| Crystal | Symmetry | Case | Method | Remark | Result |
|---|---|---|---|---|---|
| Au1 Co1 N1 Sr2 | P4/mmm | - | PBEsol+DMFT | - | highest long-lived on-site d-electron moment in the paramagnetic (PM) phase 0.818 μ_B; maximum short-time (τ = 0) d-shell moment 1.668 μ_B |
| Cd4 Cu1 In2 Na1 S8 | Amm2 | - | DFT (PBEsol) | - | D_calc 4.411 g/cm³; nearest-neighbor distance averaged over all atoms 2.437 Å; cell length a 8.218 Å; length of lattice vector b 8.187 Å; unit-cell parameter c 11.44 Å; Na–neighbour distance averaged over the 4 closest atoms 2.611 Å |
| ordered Mg₀.₂₅Hg₀.₇₅S₀.₇₅Se₀.₂₅ | R3m | (112̄0) surface, 4.2 Å film | HSE06 hybrid DFT | - | calculated band gap 2.46 eV |
| HfZrPt16 | C2/m | - | MACE-MPA-0 (machine-learned potential) | - | volume per atom 16.1 Å³/atom |
| Ga1 Pt12 Ti2 Zn1 | I4/mmm | - | SevenNet-l3i5 (machine-learned potential) | - | transverse acoustic velocity vT in polycrystalline form 1.878 km s⁻¹; Debye characteristic temperature from elastic data 253.6 K |
| In2Al6AsSb7 | P3m1 | Cd substituting for In (next to 3 As and 1 Sb), 1 in 6 | r2SCAN+rVV10 | - | substitution energy 0.72 eV |
| ordered Hf₂In₀.₅Ga₀.₅ | P4/mcc | neutral In-on-Ga antisite (In_Ga), 24-atom cell | r2SCAN meta-GGA | - | average outward relaxation of the first-neighbor shell around the defect 0.065 Å; max. displacement of host atoms 0.080 Å |
| Cr1 N4 Nb1 Ti2 | R3m | neutral N vacancy (V_N) (next to 6 Ti), 32-atom cell | DFT (PBEsol) | doubtful | total magnetic moment per cell 7.771 μ_B |
| matlockite-type YOCl | - | substitutional N on the O site (N_O), 1 in 8 | AM05 | - | total magnetic moment per cell 0.998 μ_B; highest spin moment of any atom 0.488 μ_B |
| Ga1 Rh1 V2 | I4/mmm | - | vdW-DF-C09 | - | electronic DOS in a window of about ±0.4 eV centered on the Fermi energy 0.775 states/eV per atom |
| Al3 Ir1 Mg2 | R3̄m | substitutional Mn on the Ir site (Mn_Ir), 1 in 8 | HSE06 hybrid DFT | - | electronic DOS in a window of about ±0.4 eV centered on the Fermi energy 0.294 states/eV per atom; near-EF spin polarization 1.57 %; total magnetic moment per cell 3.609 μ_B; highest spin moment of any atom 3.829 μ_B |
| CuGaCl2I2 | P1 | neutral Ga vacancy, 36-atom cell, from the pure elements | DFT (PBEsol) | - | defect formation energy 3.52 eV |
| O2 Ti5 | - | thin film exposing the (001) face, about 8 Å thick | rev-vdW-DF2 | - | electronic DOS in a window of about ±0.2 eV centered on the Fermi energy 0.869 states/eV per atom |
| In3 S4 | I4₁/amd | substitutional Bi on the In site (Bi_In) (4-fold site), 1 in 12 | r2SCAN+rVV10 | - | substitution energy 1.13 eV |
| Ba2 O8 Sn3 | C2/m | (110) surface, 17.1 Å film | HSE06 hybrid DFT | - | E_vac − E_CBM 2.27 eV |
| Ba3MgFe2O9 | P-3m1 | neutral Ba vacancy (site 2 of 2), 30-atom cell | PBEsol+DMFT | - | highest long-lived on-site d-electron moment in the paramagnetic (PM) phase 2.717 μ_B; maximum short-time (τ = 0) d-shell moment 3.012 μ_B |